| Formula | Symmetry | Theory | Result |
|---|---|---|---|
| FeFrTe2 | Immm, No. 71 | r2SCAN+rVV10 | nearest-neighbour Fe–Te distance 2.55 Å; nearest-neighbour Fr–Te distance 3.75 Å |
| Ir6ScY5 | Cmmm, No. 65 | r2SCAN meta-GGA | nearest-neighbour Sc–Ir distance 2.87 Å; nearest-neighbour Y–Ir distance 2.88 Å |
| Ga4Ir3CoY2 | P-4m2, No. 115 | r2SCAN meta-GGA | nearest-neighbour Co–Ga distance 2.42 Å; nearest-neighbour Ir–Ga distance 2.42 Å; nearest-neighbour Y–Ga distance 3.15 Å |
| CrBeCs2Se4 | Fddd, No. 70 | r2SCAN+rVV10 | nearest-neighbour Be–Se distance 2.26 Å; nearest-neighbour Cr–Se distance 2.31 Å; nearest-neighbour Cs–Se distance 3.66 Å |
| In2Zr5Ge2 | Cmce, No. 64 | r2SCAN meta-GGA | first-neighbor distance r(Ge–Ge) 2.64 Å; nearest-neighbour Zr–Ge distance 2.70 Å; nearest-neighbour Zr–In distance 2.94 Å |
| Rb4CePa3S12 | Im-3m | r2SCAN+rVV10 | nearest-neighbour Pa–S distance 2.58 Å; nearest-neighbour Ce–S distance 2.68 Å; nearest-neighbour Rb–S distance 3.72 Å |
| Ag5RhY6 | Cmmm, No. 65 | r2SCAN meta-GGA | nearest-neighbour Y–Rh distance 3.01 Å; nearest-neighbour Y–Ag distance 3.05 Å |
| Zn3Cu2Ca | P6/mmm, No. 191 | r2SCAN meta-GGA | nearest-neighbour Cu–Zn distance 2.54 Å; nearest-neighbour Ca–Cu distance 3.01 Å |
| Ba2Zn2In | Cmmm | r2SCAN meta-GGA | first-neighbor distance r(Zn–Zn) 2.54 Å; nearest-neighbour Ba–Zn distance 3.51 Å; nearest-neighbour Zn–In distance 3.53 Å |
| LaNiZn | P-62m | r2SCAN meta-GGA | nearest-neighbour Ni–Zn distance 2.53 Å; nearest-neighbour La–Ni distance 2.92 Å |
| Sn2InTlBr6 | R3, No. 146 | r2SCAN+rVV10 | nearest-neighbour Sn–Br distance 2.77 Å; nearest-neighbour In–Br distance 3.23 Å; nearest-neighbour Tl–Br distance 3.33 Å |
| MoNbSr2O6 | P2_1/c, No. 14 | r2SCAN+U | nearest-neighbour Nb–O distance 1.99 Å; nearest-neighbour Mo–O distance 2.10 Å; nearest-neighbour Sr–O distance 2.55 Å |
| MoVTeSe3 | P3m1, No. 156 | r2SCAN+rVV10 | nearest-neighbour V–Se distance 2.50 Å; nearest-neighbour Mo–Se distance 2.53 Å; nearest-neighbour Mo–Te distance 2.71 Å |
| AlNi2Y | Pmma, No. 51 | r2SCAN meta-GGA | nearest-neighbour Ni–Al distance 2.39 Å; first-neighbor distance r(Ni–Ni) 2.49 Å; nearest-neighbour Y–Ni distance 2.72 Å |
| HfAgKF6 | P312, No. 149 | r2SCAN meta-GGA | nearest-neighbour Hf–F distance 2.01 Å; nearest-neighbour Ag–F distance 2.46 Å; nearest-neighbour K–F distance 2.68 Å |
| RuNi4Y2Ge3 | P-4m2, No. 115 | r2SCAN meta-GGA | nearest-neighbour Ni–Ge distance 2.35 Å; nearest-neighbour Ni–Ru distance 2.40 Å; nearest-neighbour Y–Ge distance 3.05 Å |